Simulation summary

defect complex of C_O and H near the interface of amorphous HfO2 on amorphous InGa3Zn2O8, 0.1 Å into the a-HfO2 from interface 1
functional: DFT-r2SCAN
remark: one site in one model; shallow levels aren't counted; the passivant doesn't stay bonded at the defect; includes a wider rearrangement of the stack
stable charge state q for any EF in the a-InGa3Zn2O8 gap: 7 e